Simulation summary

Within r2SCAN+rVV10, a full inhibitor layer of trimethoxy(propyl)silane (bound by Si(nPr)(OMe)3 + H* → SiC5H13O2* + CH4O) on β-Si₃N₄(0001) surface with OH and NH densities of 6.0 and 6.0 nm⁻², respectively (2.0 molecules per nm² in a 1.50 nm² surface cell) (remark: the slab has a lower form; this layer may not form) is found to have a mean length of the Si-O bonds to the surface of 1.62 Å, a mean Bader charge of a molecule's largest adsorbed fragment of 0.85 e and a change in the cell's dipole moment from the uninhibited surface (positive if its positive end points outward) of 1.11 e Å. A full inhibitor layer of (tert-butyl)(dimethylamino)dimethylsilane (bound by SiMe2(tBu)(NMe2) + H* → SiC6H15* + C2H7N) on a-SiO₂ (4.1 OH/nm²) (2.1 molecules per nm² in a 1.45 nm² surface cell) was studied in r2SCAN+rVV10 (remark: one patch of a glass that a learned potential made; the slab has a lower form), where its mean length of the Si-O bonds to the surface equals 1.68 Å, its mean Bader charge of a molecule's largest adsorbed fragment equals 0.87 e and its change in the cell's dipole moment from the uninhibited surface (positive if its positive end points outward) equals 0.33 e Å. Within r2SCAN+rVV10, a full inhibitor layer of (dimethylamino)trimethylsilane (bound by SiMe3(NMe2) + H* → SiC3H9* + C2H7N) on disordered RuO2 layer on Ru(0001), with 3.8 OH per nm² (a model of ruthenium's native oxide) (1.57 nm² cell, 2.5 molecules per nm²) (remark: one patch of a glass that a learned potential made) is found to have a mean length of the Si-O bonds to the surface of 1.68 Å, a mean Bader charge of a molecule's largest adsorbed fragment of 0.88 e and a change in the cell's dipole moment from the uninhibited surface (positive if its positive end points outward) of 0.54 e Å. A full inhibitor layer of butylsilane (bound by SiH3(nBu) + H* → SiC4H11* + H2) on a-Al₂O₃ (7.2 OH/nm²) (2.7 molecules per nm² in a 1.11 nm² surface cell) was studied in r2SCAN+rVV10 (remark: one patch of a glass that a learned potential made; sensitive to the site; the slab has a lower form), where its mean length of the Si-O bonds to the surface equals 1.62 Å, its mean Bader charge of a molecule's largest adsorbed fragment equals 0.83 e and its change in the cell's dipole moment from the uninhibited surface (positive if its positive end points outward) equals -0.11 e Å. Within r2SCAN+rVV10, an inhibitor layer of (tert-butyl)(dimethylamino)dimethylsilane (bound by SiMe2(tBu)(NMe2) + H* → SiC6H15* + C2H7N) on amorphous HfO2 with 6.7 OH per nm² (1.19 nm² cell, 0.8 molecules per nm²) (remark: one patch of a glass that a learned potential made; this layer may not form) is found to have a mean length of the Si-O bonds to the surface of 1.63 Å, a mean Bader charge of a molecule's largest adsorbed fragment of 0.83 e and a change in the cell's dipole moment from the uninhibited surface (positive if its positive end points outward) of -0.02 e Å. An inhibitor layer of bis(dimethylamino)dimethylsilane (bound by SiMe2(NMe2)2 + H* → SiC4H12N* + C2H7N) on a-Ta₂O₅ (4.7 OH/nm²) (0.8 molecules per nm² in a 1.27 nm² surface cell) was studied in r2SCAN+rVV10 (remark: one patch of a glass that a learned potential made; the slab has a lower form), where its mean length of the Si-O bonds to the surface equals 1.63 Å, its mean Bader charge of a molecule's largest adsorbed fragment equals 0.92 e and its change in the cell's dipole moment from the uninhibited surface (positive if its positive end points outward) equals 0.18 e Å. Within r2SCAN+rVV10, an inhibitor layer of (dimethylamino)trimethylsilane (bound by SiMe3(NMe2) + H* → SiC3H9* + C2H7N) on amorphous WO₃ slab with a surface OH density of 4.1 per nm², modeling the native oxide on tungsten (0.7 molecules per nm² in a 1.46 nm² surface cell) (remark: one patch of a glass that a learned potential made; sensitive to the site) is found to have a mean length of the Si-O bonds to the surface of 1.69 Å, a mean Bader charge of a molecule's largest adsorbed fragment of 0.91 e and a change in the cell's dipole moment from the uninhibited surface (positive if its positive end points outward) of 0.34 e Å. An inhibitor layer of trimethoxy(propyl)silane (bound by Si(nPr)(OMe)3 + H* → SiC5H13O2* + CH4O) on TiN(111) with a full monolayer of O at the next-layer N lattice sites and 1/3 ML H bonded to O (0.6 molecules per nm² in a 1.62 nm² surface cell) was studied in r2SCAN+rVV10, where its mean length of the Si-O bonds to the surface equals 1.66 Å, its mean Bader charge of a molecule's largest adsorbed fragment equals 0.90 e and its change in the cell's dipole moment from the uninhibited surface (positive if its positive end points outward) equals 0.22 e Å.